Computed values

Formula & Method & In-N distance (new bond in the first product) [Å] & In-N Mayer bond order (new bond in the first product) & Hirshfeld charge on the In in the first product [e] & H-Cl distance (new bond in the second product) [Å] & H-Cl Mayer bond order (new bond in the second product) \\
\hline
protonolysis reaction In(NH$_{2}$)$_{2}$Cl(g) + NH$_{3}$(g) → In(NH$_{2}$)$_{3}$(g) + HCl(g) & ωB97X-D3(BJ) & 2.02 & 1.04 & 0.70 & 1.28 & 0.99 \\